Calculated properties

B20 OsSi
functional: r2SCAN meta-GGA
distance to the next valence band: 0.16 eV

hexagonal Nb5Si3 [P63/mcm]
functional: r2SCAN meta-GGA
states at the Fermi level per eV per atom of its element (Nb 4d): 0.72
states at the Fermi level per eV per atom of its element (Si 3p): 0.075

LaZnSi [P-6m2]
functional: r2SCAN meta-GGA
calculated band gap: 0.00 eV

LuBi2O4I [P4/mmm]
functional: r2SCAN meta-GGA
electron mass (in the ab plane): 0.19 m_e
electron mass (along c): 0.46 m_e